We ran HISS on (V_N + H) near the interface of GaN(0001) with overlying Al2SiO5 (depth 1.5 Å in the GaN, Ga-polar (0001) face against Al2SiO5, interface 1) (remark: one site in one model; the defect moves or rebonds away from this site; includes a wider rearrangement of the stack; the passivant doesn't stay bonded at the defect; its depth differs with its charge; not checked against measurements) and found that its binding energy of H relative to a free H atom (positive if bound), charge state +3 before and after binding is 0.60 eV, its binding energy of H relative to a free H atom (positive if bound), charge state +2 before and after binding is 2.39 eV, its hydrogen binding energy referenced to the free atom (Fermi energy at the GaN valence-band maximum, positive if favourable) is 3.82 eV and its binding energy with respect to free atomic hydrogen for a mid-gap Fermi level in GaN (positive means favourable) is 1.79 eV.
When F on O's site next to Si on Hf's site in monoclinic HfO2 (P21/c) (charge 0, spin 1/2, on the O site with 3 Hf at a mean 2.08 Å, about C1 symmetry, nucleus: Hf with 7 O at 2.03 to 2.24 Å, 3.48 Å from the atom with the most spin) is calculated with r2SCAN on HSE06 geometries (remark: the isotropic part lacks core polarization), the ¹⁷⁷Hf isotropic hyperfine parameter a_iso is 8.89 MHz and the ¹⁷⁷Hf anisotropic hyperfine parameter b (A∥ = a + 2b) is 0.72 MHz.
When the ligand transfer F* + SiF2Cl2 → Cl* + SiF3Cl, which hands Cl to a top Zn atom (originally bonded to 4 F and 1 O) on fluorinated (10-10)-oriented wurtzite ZnO, fluorine areal density 11.9×10¹⁴ cm⁻² (surface unit cell of 1.34 nm²) is calculated with ωB97M-V//r2SCAN+rVV10 (remark: r2SCAN+rVV10 missed its lab check on barriers; the surface is metastable, as it has a lower form), the intrinsic activation energy (relative to the adsorbed reactant) is 0.42 eV, the transition-state energy relative to the separated reactants is -0.05 eV, the reverse activation energy from the adsorbed products is 1.45 eV and the Ea,overall (largest rise from any state to a later one, incl. desorption) is 0.42 eV.
We ran HSE06 ΔSCF on r2SCAN+rVV10 geometries on a Cl atom (in AlCl2; bonded to Al; one of 2 alike) of the adsorbed product of the step AlCl3 → AlCl2* + Cl* on bare Ge(100) slab with p(2×2) dimer buckling (surface coverage 0.78 nm⁻²) (remark: its lab check passed, but had no case like this; the product may have lower forms) and found that its BE(Cl 2p3/2) relative to E_vac of the surface prior to adsorption (single-line experimental calibration) is 203.08 eV.